First-principles data

Crystal	Space group	Functional	Result
AgIn3Bi2	Cmcm	r²SCAN+rVV10	4d-projected electron count per Ag site in the occupied bands 9.8; normalized first moment of the occupied Ag 4d projected density of states about EF -5.07 eV; 5s-projected electron count per In site in the occupied bands 1.5; normalized first moment of the occupied In 5s projected density of states about EF -4.68 eV; 5p-projected electron count per In site in the occupied bands 1.7; 6s-projected electron count per Bi site in the occupied bands 1.8
Fr5NpO6	C2/m	r²SCAN shifted to the HSE06 gap + SOC	photon energy hν at the 1 per micron onset of direct absorption 3.43 eV; theoretical blueshift of the absorption onset from the bandgap 0.54 eV; photon energy hν at the 10 per micron onset of direct absorption 4.58 eV; direct absorption coefficient at 589 nm 0.00 per μm; ideal solar cell efficiency for a 0.5 μm thick absorber with direct absorption only 2.7 %
Ag2HfCl6	P-31m	r²SCAN + SOC	spin splitting ΔEVB 0.00 meV; spin-splitting parameter α of the valence band 0.00 eV Å; conduction band spin-splitting energy 0.00 meV; linear spin-splitting coefficient of the conduction band 0.00 eV Å
KNa2UF6	R3	r²SCAN+U	convex hull distance ΔE_hull 81 meV per atom; calculated density 4.48 g cm⁻³